We ran r2SCAN+rVV10 on the (001) facet of layered perovskite NiK2F4 (slab thickness = 19.4 Å) (remark: not the ground state) and found that its surface energy is 0.30 J/m².
We ran PBEsol+D3(BJ) on the (010) facet of laurionite-type SrHOI (slab thickness = 4.2 Å) (remark: doubtful: it includes the strain energy of another functional's geometry) and found that its surface energy is 0.53 J/m².
When the (110) facet of Nb2CN (Cmc21, #36) (slab thickness = 8.2 Å) is calculated with HSE06 (remark: doubtful: it includes the strain energy of another functional's geometry), the surface energy is 2.68 J/m².
We ran optPBE-vdW on the (11-20) facet of ordered CdS0.6Te0.4 (R3m, #160) (slab thickness = 4.3 Å) (remark: doubtful: it includes the strain energy of another functional's geometry) and found that its surface energy is 0.31 J/m².
We ran r2SCAN+rVV10 on the (110) surface of Ti5Pd (P4/mmm) (8.2 Å film) and found that its surface energy is 2.04 J/m².
We ran vdW-DF-cx on the (110) surface of MnPtCuAl (F-43m) (8.5 Å film) (remark: doubtful: it includes the strain energy of another functional's geometry) and found that its surface energy is 1.93 J/m².
We ran HSE06 on the (100) facet of NiNb8 (I4/mmm, #139) (slab thickness = 19.1 Å) (remark: doubtful: it includes the strain energy of another functional's geometry) and found that its surface energy is 2.68 J/m².
When the (110) facet of Ni2ZrMg (Fm-3m, #225) (slab thickness = 6.6 Å) is calculated with SevenNet-0 (machine-learned potential), the surface energy is 1.31 J/m².
We ran HSE06 on the (101) surface of TaCo8 (I4/mmm) (9.6 Å film) (remark: doubtful: it includes the strain energy of another functional's geometry) and found that its surface energy is 2.11 J/m².
When the (100) facet of SnAuPd4 (C2/m, #12) (slab thickness = 16.7 Å) is calculated with OFR2 (remark: doubtful: it includes the strain energy of another functional's geometry), the surface energy is 1.56 J/m².
When the (010) surface of Ti5In (Amm2) (4.4 Å film) is calculated with PBEsol, the surface energy is 1.81 J/m².
When the (010) surface of Ba2In (Pnma) (8.8 Å film) is calculated with PET-OMat-S (machine-learned potential), the surface energy is 0.35 J/m².
We ran optB86b-vdW on the (001) facet of Ga4Rh (P-421c, #114) (slab thickness = 13.0 Å) (remark: doubtful: it includes the strain energy of another functional's geometry) and found that its surface energy is 1.18 J/m².
We ran PBEsol on the (11-20) facet of ordered Cd0.6Zn0.4S0.4Se0.6 (R3m, #160) (slab thickness = 4.1 Å) and found that its surface energy is 0.29 J/m².
When the (311) facet of Tl3Ca (Pm-3m, #221) (slab thickness = 7.2 Å) is calculated with PET-OMat-S (machine-learned potential), the surface energy is 0.45 J/m².
We ran PBEsol on the (100) surface of ThCrS3 (Pnma) (10.6 Å film) (remark: not the ground state) and found that its surface energy is 0.81 J/m².